Computed values

TiTaVC2 [R3m]; r2SCAN; (ρλ)_c 22.14 10⁻¹⁶ Ω m²
Ti3AlC [Pm-3m], -2.25% biaxial strain in the (001) plane; r2SCAN; (ρλ)_c 12.89 10⁻¹⁶ Ω m²; strain energy 18.52 meV per atom; average in-plane normal stress (+ tensile, − compressive) -9.450 GPa
hcp Ag [P6₃/mmc, #194], hcp (A3) input geometry; PBEsol; (ρλ)_c 8.669 10⁻¹⁶ Ω m²
rutile-type RuO₂, +3% (001) biaxial strain; PBEsol; (ρλ)_c 10.21 10⁻¹⁶ Ω m²; strain energy 22.25 meV per atom; average in-plane normal stress (+ tensile, − compressive) 10.51 GPa
VN [P6̄2m, #189]; PBEsol; (ρλ)_c 23.46 10⁻¹⁶ Ω m²
AlB2-type ZrB₂, 2.5 GPa; RPBE; (ρλ)_c 23.87 10⁻¹⁶ Ω m²
CuAl₄ [I4/m, #87]; r2SCAN; (ρλ)_c 5.899 10⁻¹⁶ Ω m²
α-WC, 2.5 GPa; PBEsol; (ρλ)_c 27.63 10⁻¹⁶ Ω m²
TiWGe₂ [P4mm, #99]; r2SCAN (remark: doubtful); (ρλ)_c 28.42 10⁻¹⁶ Ω m²
kotulskite (PdTe) [P6₃/mmc, #194]; PBEsol; (ρλ)_c 6.753 10⁻¹⁶ Ω m²
CaCu₅ [P6/mmm, #191]; PBEsol; (ρλ)_c 6.701 10⁻¹⁶ Ω m²
CaZn₅ [P6/mmm, #191]; PBEsol; (ρλ)_c 11.17 10⁻¹⁶ Ω m²
NbSiAs [P4/nmm, #129], 2 GPa; PBEsol; (ρλ)_c 51.87 10⁻¹⁶ Ω m²
LaTe [P6₃/mmc, #194]; PBEsol; (ρλ)_c 14.28 10⁻¹⁶ Ω m²
Hf₂ZrC₃ [P3̄m1, #164]; r2SCAN; (ρλ)_c 29.44 10⁻¹⁶ Ω m²
α-Mg; PBE; (ρλ)_c 8.833 10⁻¹⁶ Ω m²
B11 TiAg [P4/nmm, #129]; r2SCAN; (ρλ)_c 20.96 10⁻¹⁶ Ω m²
L11 PtCu [R3̄m, #166], 15 GPa; r2SCAN; (ρλ)_c 14.62 10⁻¹⁶ Ω m²
VNb₂CN₂ [I4/mmm, #139], in the unit cell of ZrNb₂CN₂; PBEsol; (ρλ)_c 44.88 10⁻¹⁶ Ω m²
RhCuAl2 [P3m1], on the lattice of AgCuAl2; PBEsol; (ρλ)_c 9.270 10⁻¹⁶ Ω m²
Mg₂Ni₃B [R3̄m, #166], in the unit cell of Mg₂Ni₃P; r2SCAN; (ρλ)_c 9.019 10⁻¹⁶ Ω m²
Nb₃CN [R3m, #160], in the unit cell of Zr₃CN; PBEsol; (ρλ)_c 8.395 10⁻¹⁶ Ω m²
CoAl₄ [I4/m, #87]; r2SCAN; (ρλ)_c 9.835 10⁻¹⁶ Ω m²
Be [P6₃/mmc, #194]; r2SCAN; (ρλ)_c 25.26 10⁻¹⁶ Ω m²